First-principles data

* amorphous Si2N2O surface with 1.7 NH2/nm², 3.4 OH/nm² and 3.4 NH/nm², etch step (*N)(*O)2Si(NH2) + HF(g) + NH3(g) → (*O)2SiF(NH2) + *NH + NH3(g) (HF breaking the Si-N back bond, with NH3 as the proton's relay), at the silicon atom that originally has 1.63 and 1.64 Å Si-O bonds and 1.71 and 1.72 Å Si-N bonds, losing the 1.72 Å bond, 1.18 nm² per cell: HSE06-D3(BJ)//r²SCAN+rVV10 (remark: not checked against measurements; one patch of a glass that a learned potential made; one site of one small amorphous model; the surface is metastable, as it has a lower form) overall reaction energy at the best site identified (reactants and products both separated) -0.52 eV
* gas-phase reaction [GaCl2(OAc)]2 → 2 GaCl2(OAc): a collision-limit estimate on CCSD(T)//PBE0-D3(BJ) (remark: not checked against measurements) log10 of the upper limit to the high-pressure-limit rate constant (s⁻¹) at 200 °C 7.9, log10 of the upper limit to the high-pressure-limit rate constant (s⁻¹) at 300 °C 10.0, log10 of the upper limit to the high-pressure-limit rate constant (s⁻¹) at 400 °C 11.4
* monoclinic arsenic triselenide (space group C2/m), Be incorporated on the As sublattice, 4i Wyckoff site, 6 Se neighbours, mean distance 2.68 Å, most favourable growth conditions, Δμ_Be = -1.88 eV and Δμ_As = -0.31 eV relative to the elemental phases: r²SCAN+rVV10 with HSE06 band edges (remark: not checked against measurements) charge-state +1 formation energy (EF at the VB maximum) 1.10 eV, charge-state -1 formation energy (EF at the VB maximum) 1.18 eV, defect formation energy at mid-gap 0.65 eV
* hydroxylated α-cristobalite SiO2(101) (single silanols, 4.9 OH/nm²), C atom (bonded to H, O and 2 C) of intact adsorbed InMe2(OiPr), surface concentration Γ = 0.61 nm⁻²: r²SCAN ΔSCF on r²SCAN+rVV10 geometries (remark: not checked against measurements; at best metastable, as a reacted form is lower) core-level C 1s binding-energy shift (relative to C bonded to H, O and 2 C in gaseous InMe2(OiPr)) 0.48 eV, initial-state part of the C 1s shift (relative to C bonded to H, O and 2 C in gaseous InMe2(OiPr)) 1.05 eV, final-state (screening) part of the C 1s shift (relative to C bonded to H, O and 2 C in gaseous InMe2(OiPr)) -0.57 eV
* amorphous oxide of In and Ga in the atomic ratio 1:2, Ga atom (bonded to 5 O; 3.49 Å from the defect) at an O vacancy (charge +2; the missing O was bonded to 1 In and 2 Ga; nearest metals Ga at 2.1 Å, Ga at 2.4 Å, Ga at 2.8 Å, In at 3.2 Å and Ga at 3.4 Å): HSE06 on r²SCAN geometries (remark: such values missed their lab check; a learned potential made the glass; includes a lasting rearrangement of the glass) nuclear quadrupole coupling constant C_Q of ⁷¹Ga 20.3 MHz
* polar o-phase (Pca21) ZrO2 (011) film with 8 layers of metal ions and vacuum on both sides, bulk P ∥ c, clean slab: r²SCAN+rVV10 (remark: not checked against measurements; it may have no barrier to the lower form; only metastable) average M–O_2c bond length on the positive polar face 2.01 Å, average Bader charge on O atoms bonded to 2 cations at the positively polarized surface -1.28 e, average M–O_3c bond length on the positive polar face 2.15 Å, average Bader charge on O atoms bonded to 3 cations at the positively polarized surface -1.33 e
* cubic nickel monoaluminide (space group Pm-3m), Cd diffusion via vacancies, on the Al sublattice, in a pair with one Al vacancy: DFT-r2SCAN (remark: this method missed its lab check; an upper bound) activation energy of diffusion at a fixed vacancy concentration 1.95 eV
* amorphous InGaZnO4, reaction Ga-O + HCl → Ga-Cl + H-O of one molecule with one Ga-O bond, at one 1.91 Å bond picked for a low transition state and for a low product, with the attacked Ga bonded to 5 O, and the leaving O to 3 Ga at angles of 125° and 131° to the bond: r²SCAN+rVV10 (remark: a learned potential made the glass) theoretical Eg(Γ) before the molecule arrives 1.49 eV
* In2O3 (amorphous), In atom (with a share of the trapped electrons; neighbours O at 2.07, 2.15 and 2.27 Å; nearest metal In at 2.75 Å; 3.99 Å from the defect) at interstitial H (charge -1; as a hydroxyl; nearest metals In at 2.6 Å, In at 2.7 Å, In at 2.7 Å, In at 2.9 Å and In at 2.9 Å): LAK ΔSCF on r²SCAN geometries (remark: not checked against measurements; a learned potential made the glass; metals trap two of the electrons, and in HSE06 such forms are almost never as stable as charge +1; includes a lasting rearrangement of the glass; without the cell's charged background, about 0.2 eV higher per unit of positive charge) In 3d core-level binding energy shift relative to the In average in the defect-free film -0.13 eV
* amorphous InGaZnO_x (In/Ga/Zn molar ratio 2/1/3), O atom (neighbours Ga at 1.88 Å (which has 4 O), Ga at 1.90 Å (5 O), Zn at 1.96 Å (4 O)), melt-quench model no. 3, without defects, 1 eV smearing, energy calibration from the experimental ZnO peak position: r²SCAN with a full core hole (remark: not checked against measurements; a learned potential made the glass) oxygen K-edge photoabsorption cross section at peak 1 of 2 1.09 Mb, oxygen K-edge photoabsorption cross section at peak 2 of 2 0.87 Mb
* Mn 2-atom cluster on dimerized Si(100)-(2×1) carrying a single H on every dimer atom, lowest-energy configuration found, surface reaction allowed: r²SCAN+rVV10 (remark: this method missed its lab check; an atom lies within the surface; the lowest form lies wholly beneath the top layer; it reacts with the surface, and a lower structure may well be missing) Eb = [n E_adatom/slab − E_cluster/slab − (n − 1) E_slab]/n 0.16 eV, Eb/n relative to isolated gas-phase atoms (positive = bound) 1.92 eV
* CH2OH/Ir(111) (methylcyclopentadienyl precoverage 1.9 nm⁻²), in-plane cell area 1.61 nm²: r²SCAN+rVV10//rev-vdW-DF2 (remark: the same calculation in rev-vdW-DF2 missed its lab check on clean surfaces; the clean surface's cell may differ in width) weakening of adsorption relative to the clean surface (positive if weaker) 0.25 eV
* wurtzite aluminum nitride (space group P63mc), pair made of Sc incorporated on the Al sublattice and a N-site vacancy, charge 0, spin 1/2, about Cs symmetry, nucleus: Al with 4 N at 1.86 to 1.90 Å, 3.26 Å from the atom with the most spin, mean of 2 alike: PBEsol on HSE06 geometries (remark: the isotropic part lacks core polarization) isotropic hyperfine parameter a for ²⁷Al 10.1 MHz, axial part b of the aluminum-27 hyperfine interaction (A∥ = A_iso + 2b) 0.81 MHz
* β-Si3N4 (space group P63/m), Hg on Si's site, charge -3, spin 1/2, about Cs symmetry: PBEsol on HSE06 geometries (remark: this charge is never the stable one) sum of Hg atomic spin populations 0.41 electrons, sum of N atomic spin populations 0.52 electrons, sum of Si atomic spin populations 0.07 electrons
* tetragonal dimolybdenum nitride (space group I41/amd), isolated [110] nanowire with a diameter of 0.48 nm, made, 9 atoms per unit cell, composition Mo6N3: RPBE on rescaled r²SCAN geometries (remark: partly reconstructed from the ideal cut; functionals differ widely on its moments) max. site magnetic moment 0.05 μB, minimum atomic magnetic moment m_min (negative when opposite to the largest moment) -0.05 μB, Σμ_i over all atoms in the 9-atom cell 0.04 μB
* cubic diamond (carbon), pair made of substitutional B and substitutional O, charge 0, spin 1/2, about Cs symmetry, nucleus: C with 4 C at 1.48 to 1.55 Å, 1.48 Å from the atom with the most spin: DFT-HSE06 A_iso(¹³C) -28.1 MHz, dipolar part of the ¹³C hyperfine interaction, (A∥ − A_iso)/2 1.08 MHz, N↑ − N↓ in the atom's Voronoi cell -0.004 electrons, s-orbital spin population in the atom's PAW sphere -0.004 electrons, spin-up minus spin-down p occupation in the atom's PAW sphere -0.018 electrons
* Mg-Si co-doped h-BN-like AlN (16.7% Mg, 16.7% Si of cation sites), constrained to be planar, εxx = εyy = 0% referred to the wurtzite phase's (0001) plane, one SQS realization, Al32Mg8Si8N48: r²SCAN+rVV10 (remark: not checked against measurements) a-axis length 3.116 Å, c-axis lattice constant 4.445 Å
* monoclinic HfO2 (space group P21/c), Ti on Hf's site next to Zr on Hf's site, charge 0, atom: Zr with 7 O at 2.05 to 2.26 Å, part of the defect: DFT-r2SCAN ground-state q_Bader(Zr) 2.66 e
* HI adsorbed on Ru(0001) precovered with 1.9 (EtCp) per nm², 1.59 nm² cell: optB88-vdW//rev-vdW-DF2 (remark: the same calculation in rev-vdW-DF2 missed its lab check on clean surfaces; an adsorbed state may be short-lived; the clean surface's cell may differ in width) weakening of adsorption relative to the clean surface (positive if weaker) 0.09 eV
* amorphous oxide of Ga and Zn in the atomic ratio 2:1, Zn atom (bonded to 4 O; 3.49 Å from the defect) at an O vacancy with one H 4.1 Å away (charge -1; as H on metal; the missing O was bonded to 2 Ga and 1 Zn; the metals nearest to the vacant site are Zn at 1.3 Å, Ga at 1.4 Å, Ga at 2.5 Å, Ga at 3.3 Å and Ga at 3.7 Å): DFT-r2SCAN (remark: not checked against measurements; a learned potential made the glass; metals trap two of the electrons; includes a lasting rearrangement of the glass; without the cell's charged background, about 0.2 eV higher per unit of positive charge; with the core hole its sign may differ) Zn 1s XPS binding energy shift (initial-state approximation) referenced to the mean of all Zn sites in the defect-free film -0.06 eV, Zn 1s binding energy shift in the initial-state approximation, relative to the same atom without the defect 0.11 eV
* gas-phase dissociative ionization e⁻ + BCl2(SMe) → BCl2 + SMe⁺ (rearranged) + 2 e⁻: CCSD(T)//ωB97X-D3(BJ) (remark: not checked against measurements) 0 K thermochemical threshold energy 12.31 eV
* gaseous NiCl2(C2H4), name: dichloro(ethylene)nickel: binary-encounter-Bethe (BEB) theory on G0W0 levels//ωB97X-D3(BJ) (remark: not checked against measurements) total EI cross section (12 eV) 0.344 Å², total EI cross section (15 eV) 2.09 Å², total EI cross section (20 eV) 5.23 Å², total EI cross section (30 eV) 9.80 Å², total EI cross section (50 eV) 13.8 Å², total EI cross section (70 eV) 14.8 Å²
* zinc-blende cadmium telluride (space group F-43m), Cl incorporated on the Te sublattice, charge +1, atom: Te with 4 Cd at 2.80 to 2.87 Å, 4.6 Å from the defect: DFT-r2SCAN ground-state q_Bader(Te) -0.59 e, shift in the QTAIM atomic charge of Te from its value in the defect-free crystal 0.01 e
* cubic aluminum (space group Fm-3m), Cu impurity on the (111) surface, (332) vicinal, no reconstruction, step B (close-packed, triangular microfacet), 13.1 Å terraces, 1 Cu/8.5 Å of step, vs. first-layer Cu_Al at mid-terrace: r²SCAN+rVV10 on rescaled PBEsol geometries (remark: not checked against measurements) site energy for substitution of a step-edge Al atom -0.15 eV, E_site (solute replacing top-layer Al at the step foot) 0.08 eV, energy of the adatom site at the step, with the extra Al atom at its bulk chemical potential 0.14 eV, energy of the terrace adatom site, with the extra Al atom at its bulk chemical potential 1.14 eV
* Cu segregated to the coincidence interface between Mo(110) and Ti(0001), solute coverage 1 atom per 1.05 nm², 15:14 coincidence cell, 0.4° rotation, Ti strained 1.4% and -0.6%: DFT-PBEsol (remark: the same calculation in r2SCAN missed its lab check; an idealized interface, with no sites tried inside the Ti; the partner has distorted; may depend strongly on the coverage) change in ideal work of separation per segregant atom, Rice-Wang thermodynamic model, segregant on the Mo fracture surface (negative if embrittling) 0.82 eV
* the aqueous cleavage of the Ge-O bond of Ge(OH)-OGeOH (a cluster model of GeO) by H3PO4, 3 further explicit waters, etchant at 1 mol/L, associative path: ωB97M-V/C-PCM//B3LYP-D4 (remark: this method missed its lab check) Gibbs energy change ΔG for forming the prereaction complex from the separated reactants at 25 °C 16.2 kJ/mol, relative Gibbs energy of intermediate 1 (adduct, 25 °C, separated reactants = 0) -22.1 kJ/mol, relative free energy at 25 °C of the adduct formed as the second intermediate, with the sum of the isolated reactants set to zero -22.4 kJ/mol, free energy of the product complex with respect to the isolated reactants at 25 °C -18.5 kJ/mol
* C diffusing along the Σ11 (113)[1-10] STGB of fcc Cu: RPBE (remark: the same calculation in r2SCAN missed its lab check) energy of the segregated solute minus that at its most stable site in bulk Cu -0.54 eV
* normal spinel magnesium aluminate, Re incorporated on the Al sublattice, each chemical potential set to the energy per atom of the pure element: DFT-HSE06 (remark: a hybrid suits this metal reservoir poorly; not checked against measurements) defect formation energy at mid-gap 5.87 eV, most stable charge state with the Fermi level at midgap 1 e, charge-state +3 formation energy (EF at the VB maximum) -0.22 eV, charge-state +2 formation energy (EF at the VB maximum) 0.58 eV, charge-state +1 formation energy (EF at the VB maximum) 2.27 eV, charge-state 0 formation energy (EF at the VB maximum) 6.89 eV
* F diffusion along the Σ11 (332)[1-10] symmetric tilt grain boundary in bcc W: RPBE (remark: the same calculation in r2SCAN missed its lab check) relative stability of substitutional F (energy above the lowest-energy F state there) 0.65 eV, E(F_i) − E(most stable F state there) 0.00 eV
* gaseous Co(CO)(NO)(thf), name: carbonyl(nitrosyl)(tetrahydrofuran)cobalt: G0W0@ωB97X-D3(BJ)//ωB97X-D3(BJ) (remark: not checked against measurements; spin-contaminated) binding energy of the occupied level numbered 13 from the HOMO, degenerate sets counted once 13.4 eV, binding energy of the occupied level numbered 14 from the HOMO, degenerate sets counted once 13.5 eV, binding energy of the occupied level numbered 15 from the HOMO, degenerate sets counted once 13.6 eV, binding energy of the occupied level numbered 16 from the HOMO, degenerate sets counted once 13.9 eV, binding energy of the occupied level numbered 17 from the HOMO, degenerate sets counted once 14.1 eV, binding energy of the occupied level numbered 18 from the HOMO, degenerate sets counted once 14.6 eV
* the aqueous cleavage of the W-O bond of WO2(OH)-OWO2OH (a cluster model of WO3) by H3PO4, no further explicit waters, etchant at 1 mol/L, a path on which the metal first binds the new group: B3LYP-D4/C-PCM (remark: this method missed its lab check; rough, as its top isn't a saddle; the metal has fewer neighbors than in many solids, so may react far more easily than its film; the metal may hold too few waters; ωB97M-V's barriers on metals are below measured ones; forms with a further bridge, which can be much lower, were left out) ΔG(lower → upper point) at T = 25 °C using the barrier-determining pair from ωB97M-V 20.6 kJ/mol
* monoclinic gallium oxide, pair made of C incorporated on the O sublattice and S incorporated on the O sublattice, lowest formation energy configuration for each q: DFT-r2SCAN (remark: not checked against measurements) P_min (q = 0), lowest principal value of the elastic dipole tensor Pij (P > 0 for expansion) 7.9 eV, P2 (q = 0), elastic dipole tensor eigenvalue with P1 ≤ P2 ≤ P3 (positive for expansion) 19.6 eV, elastic dipole tensor, max. principal value (q = 0, > 0 for expansion) 23.7 eV